We ran optB88-vdW on Hg₆ZnSeTe₆ [R3m] (+2% axial strain in the [0001] direction) and found that its strain-induced change in total energy is 2.329 meV atom⁻¹ and its uniaxial tensile stress (negative in compression) is 1.074 GPa.